| Compound | Space group | System | Theory | Remark | Result |
|---|---|---|---|---|---|
| tetragonal titanium aluminide | I4_1/amd | (001)-oriented surface, thickness t = 13.1 Å | PET-MAD-S 1.6 (machine-learned potential) | - | surface energy 1.68 J/m2 |
| hexagonal VIr3 | P6_3/mmc | - | r2SCAN meta-GGA | - | lattice parameter a 5.425 Å; lattice constant c 4.324 Å; ρ 18.91 g/cm3; mean nearest-neighbour distance 2.665 Å; average bond length from V to its 12 closest atoms 2.689 Å |
| ilmenite-type sodium manganese trichloride | - | - | PBEsol+DMFT | - | calculated energy gap 5.44 eV |
| hexagonal KSrBi | P6_3/mmc | (10-10)-oriented surface, thickness t = 10.2 Å | WC | - | surface energy 0.89 J/m2 |
| orthorhombic VCr3 | Cmcm | (001)-oriented surface, thickness t = 8.1 Å | r2SCAN meta-GGA | - | N(E) within ~0.2 eV of EF 0.879 states/eV per atom |
| monoclinic La12Ag2AuZn6Al3 | C2/m | - | r2SCAN+SOC | doubtful: it includes the strain energy of another functional's geometry | formation energy per atom -0.38 eV/atom |
| SnAs | P63/mmc | - | PET-OMAD-S (machine-learned potential) | - | volume 23.7 Å3/atom |
| ScHf3Zn8 | P3m1 | neutral C interstitial, 36-atom cell, from the pure elements | WC | doubtful: it includes the strain energy of another functional's geometry | defect formation enthalpy ΔHf 1.04 eV |